DFT results

Within LDA, ordered Hf₀.₇₅Ti₀.₂₅S₂ in P2/m (remark: doubtful) is found to have a me* of 0.67 mₑ.
Within PBE+D3(BJ), Cd₂HgCl₆ in C2/m is found to have a me* of 0.46 mₑ.